Simulation summary

Nb<sub>2</sub>C (P-3m1), biaxially strained by +2.4% in the (10-10) plane by AM05 => electronic density of states near the Fermi level (within about 0.2 eV) 0.431 states/eV per atom, mean Fermi speed 4.758 10⁵ m/s, strain energy E<sub>s</sub> 12.60 meV/atom, average in-plane stress (tensile positive) 6.862 GPa
CaPdGa2Ge (I4mm) by SOGGA11 => electronic density of states near the Fermi level (within about 0.2 eV) 0.349 states/eV per atom
Ba<sub>2</sub>TiSnS<sub>6</sub> (Fm-3m) by LDA => V/N 23 A^3/atom
SrCaHf<sub>2</sub>N<sub>4</sub> (P4mm), biaxially strained by +0.8% in the (001) plane by r²SCAN (remark: without LO-TO splitting) => highest optical phonon frequency at Γ 760 cm-1